First-principles data

Crystal; Space group; Case; Functional; Plasma energy of the free electrons [eV]
LuCuAl; No. 189; -; r2SCAN+rVV10, from the optical spectrum; 4.40
Na₂CaTl; No. 99; -; r2SCAN+rVV10, from the optical spectrum; 4.56
Na2Au; Pnma; -; r2SCAN, from the optical spectrum; 4.09
Pd₄In₃Ga; No. 229; wavelength: 633, thickness: 10; PBEsol, from the optical spectrum; 7.17
Li₂InAl; No. 216; wavelength: 250, thickness: 10; PBE, from the optical spectrum; 3.10
Li₂CuSn; No. 216; -; r2SCAN, from the optical spectrum; 6.82
ZrWTc₂; No. 225; -; r2SCAN, from the optical spectrum; 4.12
IrBe2Al; Fm-3m; -; r2SCAN, from the optical spectrum; 7.74